| Formula | Symmetry | Method | Result |
|---|---|---|---|
| tetragonal ScPd$_{14}$Ga | P4/mmm, no. 123 | r2SCAN | Sc 3d partial density of states at the Fermi level per eV per Sc atom 0.14; Pd 4d partial density of states at the Fermi level per eV per Pd atom 0.97; Ga 4s partial density of states at the Fermi level per eV per Ga atom 0.090; Ga 4p partial density of states at the Fermi level per eV per Ga atom 0.22 |
| HfTi3In2C2 | P3m1 | r2SCAN | Hf 5d partial density of states at the Fermi level per eV per Hf atom 0.33; Ti 3d partial density of states at the Fermi level per eV per Ti atom 0.49; In 5s partial density of states at the Fermi level per eV per In atom 0.030; In 5p partial density of states at the Fermi level per eV per In atom 0.099; C 2p partial density of states at the Fermi level per eV per C atom 0.022 |
| orthorhombic Y$_{3}$Tl$_{5}$ | Cmcm, no. 63 | r2SCAN | Y 4d partial density of states at the Fermi level per eV per Y atom 0.73; Tl 6s partial density of states at the Fermi level per eV per Tl atom 0.036; Tl 6p partial density of states at the Fermi level per eV per Tl atom 0.28 |
| MgIrZnSi | P-3m1 | r2SCAN | Ir 5d partial density of states at the Fermi level per eV per Ir atom 0.21; Zn 3d partial density of states at the Fermi level per eV per Zn atom 0.007; Si 3p partial density of states at the Fermi level per eV per Si atom 0.25 |